{"formula": "Ru(cyclo[C(CHCH3)CHCHCHCH])(EtCp) adsorbed on Ru(10-11)", "xc": "rev-vdW-DF2", "shortest bond from adsorbate Ru to surface Ru [Å]": 2.31, "closest C(ads)–Ru(surf) contact [Å]": 2.16, "length of the longest C-C bond within the adsorbed species [Å]": 1.52, "maximum Ru-C bond length within the adsorbate [Å]": 2.51}